Computed values

With WC, we obtain for the cesium potassium oxide CsKO [F-43m] a CBM effective mass of 0.36 mₑ.